The reaction Zn(py)2* + 2 Cl* → Zn vacancy + ZnCl2(py)2(g) (py = pyridine) at a top Zn atom (originally bonded to 4 Cl) on exposed (100) plane of delta-phase ZnCl₂ (1.82 nm² cell) was studied in RPBE//r2SCAN+rVV10 (remark: not checked against measurements), where its E_des of the etch product equals -0.26 eV.

Within r2SCAN on r2SCAN+rVV10 geometries, a Hf atom (bonded to 4 N, and to O of the surface) of intact adsorbed Hf(NEtMe)4 on F-terminated amorphous SiO₂ (4.1 F nm⁻²) (coverage 0.69 per nm²) (remark: one small patch, and a learned potential made the glass; the surface is metastable, as it has a lower form) is found to have a ground-state Bader charge of Hf of 2.37 e, a final-state Bader charge of Hf, including the core-hole charge of 2.37 e and a Bader electron gain ΔN of the adsorbate in response to core ionization (overestimates the transferred charge) of 0.12.

Within ωB97X-D3(BJ), the gas-phase proton-transfer reaction RuHF₄ + H₂ → RuH₂F₃ + HF (remark: a species has a lower, rearranged form; a species is a high-lying doublet, not what would really form) is found to have a ΔS_rxn at 298 K and 1 bar of 32.1 J/(mol K) and a ZPE correction to ΔH_rxn of 13.9 kJ/mol.

SiHCl3 adsorbed on Si-terminated MnP-type RhSi(011) (axes b < a < c) precovered with 3.8 CH2CHCH2 per nm² (1.58 nm² cell) was studied in RPBE//rev-vdW-DF2 (remark: the same calculation in rev-vdW-DF2 missed its lab check on clean surfaces; the layer has a lower arrangement that the search missed; it binds differently on the clean surface), where its change in E_ads with respect to the pristine surface (positive = less strongly bound) equals -0.25 eV.

Within harmonic transition-state theory on optB88-vdW//rev-vdW-DF2, SiH₃N(CH₃)₂* dissociation to SiH₂N(CH₃)₂* + H* on the (101̄2) face of Si-terminated TaSi₂ carrying 7.9 CH₃O per nm² (1.53 nm² cell) (remark: the same calculation in rev-vdW-DF2 missed its lab check on clean surfaces' barriers; the surface itself rearranges; the layer rearranges into a lower form than its reference; an adsorbed state may be short-lived; it may split as it lands; the layer has a lower arrangement that the search missed; counts from the reactant's rearranged layer; the top may be too high, as its layer is in a higher form than the reactant's; the search may have missed a lower arrangement of the layer; may include a further rebuilding of the surface; may be too fast, as any rise to the separated fragments isn't counted) is found to have a log10 of the forward rate constant in s⁻¹ at 200 °C of -5.8, a log10 of the forward rate constant in s⁻¹ at 300 °C of -3.2 and a log10 of the forward rate constant in s⁻¹ at 400 °C of -1.3.

A C atom (in C8H18N2Ni; bonded to 3 H and C; C-C 1.52 Å; one of 4 alike) of the adsorbed product of the step Si-H* + Ni(iPr-amd)2 → Si-Ni(iPr-amd)* + HiPr-amd (iPr-amd = N,N'-diisopropylacetamidinato) on hydrogen-passivated Si(100)-2×1 surface with a single H on every dimer atom (coverage 0.85 per nm²) was studied in PBEsol ΔSCF on r2SCAN+rVV10 geometries (remark: its lab check passed, but had no case like this; the product may have lower forms), where its C 1s core ionization energy (relative to the vacuum level of the surface with no adsorbate, calibrated using one experimental peak) equals 289.53 eV.

Within r²SCAN, the Si-Li pair (Si_Ge–Liᵢ) in germanium-I (at the measured lattice, charge +1, atom: Si with 4 Ge at 2.41 to 2.45 Å and 1 Li at 2.86 Å, part of the defect) is found to have a ground-state Bader charge of Si of 0.25 e.

A Ta atom occupying a Ga lattice site (Ta_Ga) in β-gallium sesquioxide (charge +1, spin 1/2, on the Ga site with 6 O at a mean 2.00 Å, about Cs symmetry, nucleus: Ta with 6 O at 1.97 to 2.14 Å, part of the defect and with the most spin) was studied in r2SCAN on HSE06 geometries (remark: sensitive to the k-mesh), where its spin-up minus spin-down electron count in the atom's Voronoi cell equals 0.672 electrons.

Al(CH3CH(CH2)CH3)(acac) adsorbed on Al/Cu-terminated η2-CuAl(001) (axes b < c < a) (acac: acetylacetonate) was studied in rev-vdW-DF2, where its d_min(Al–Cu), adsorbate Al to surface Cu equals 2.40 Å, its shortest adsorbate-surface Al-Al bond length equals 2.86 Å, its d_min(O–Al), adsorbate O to surface Al equals 1.88 Å, its d_min(C–Al), adsorbate C to surface Al equals 2.11 Å, its intramolecular Al–C bond length of the adsorbed species equals 1.98 Å and its longest C-C bond length in the adsorbate equals 1.54 Å.

the transition state of the gas-phase ligand exchange CoCl2 + Al(N(CH3)2)3 → Co(N(CH3)2)Cl + Al(N(CH3)2)2Cl (quartet path) was studied in ωB97X-D3(BJ), where its magnitude of ν_imag equals 38 1/cm, its sum of Hirshfeld atomic charges Σq over the fragment from reactant 1 equals -0.24 e and its summed atomic spin populations Σρ_spin of the reactant 1 fragment equals 2.90.

An ordered monolayer of the alcohol C4H10O (R-OH → RO* + ½ H2, R = butyl) on bare Al(111) (4.15 molecules per nm², 2 per cell) was studied in optB88-vdW on rev-vdW-DF2 geometries (remark: this kind of calculation missed its lab check; such changes were mostly too negative; noisy by about 0.05 eV; a thicker slab binds a little more weakly), where its coating-induced work function change equals -1.81 eV.

Within harmonic transition-state theory on r2SCAN+rVV10//rev-vdW-DF2, the reaction ScCp3* → Sc(cyclo[CCHCHCHCH])Cp2* + H* on Al/Sc-terminated Al3Sc(111) precovered with 2.5 CH3CH(CH2)CH3 per nm² (2.03 nm² cell) (remark: the same calculation in rev-vdW-DF2 missed its lab check on clean surfaces' barriers; any barrier to entering the layer is left out; may be too fast, as any rise to the separated fragments isn't counted) is found to have a log10 of the reactive sticking probability at 300 °C, assuming no blocking by the layer of 0.0.

An O atom (bonded to 1 Ga and 2 Zn at 1.84 to 1.96 Å) in amorphous GaZnO_x (Ga/Zn = 1/1) (defect-free, quenched sample 3) was studied in r²SCAN (remark: such values missed their lab check; a learned potential made the glass), where its ¹⁷O QCC (C_Q) equals 3.50 MHz and its quadrupolar asymmetry equals 0.75.

The La-Zn pair (La_Al–Zn_Al) in alpha-aluminum(III) oxide in R3̄c (charge 0, spin 1/2, about C1 symmetry, nucleus: Al with 6 O at 1.85 to 1.98 Å, 1.85 Å from the atom with the most spin) was studied in DD-PBE0 on HSE06 geometries (remark: the isotropic part lacks core polarization), where its isotropic ²⁷Al HFCC equals -15.3 MHz and its ²⁷Al anisotropic hyperfine constant b (A∥ = a + 2b) equals 0.80 MHz.

Within PBEsol on r2SCAN+rVV10 geometries, a shorted capacitor of polar (Pca21) Hf0.5Zr0.5O2 (111) between Pt(111) electrodes (6 cation planes thick, ordered alloy, fcc Pt strained to fit the film, abrupt single-domain model, polarization counted from cubic fluorite, with W in place of all the outermost cations and 1 O added for each outermost cation at its top interface, polarized away from the top interface) (remark: not checked against measurements; an electrode reconstructed; sensitive to spin; the film became distorted at an interface; an electrode reconstructed in the reference capacitor) is found to have a change in electron barrier height at the top interface relative to the stoichiometric interface of -0.13 eV.

the gas-phase abstraction Cu(hfac)(vtms) + H → Cu(Si(CH2)(CH3)2(CHCH2))(hfac) + H2 (hfac: hexafluoroacetylacetonate, vtms: vinyltrimethylsilane, SiC5H12) was studied in PBE0-D3(BJ)//ωB97X-D3(BJ) (remark: the same calculation in ωB97M-V missed its lab check on activation energies), where its activation enthalpy at 298 K relative to the separated reactants on the doublet surface equals 24.5 kJ/mol.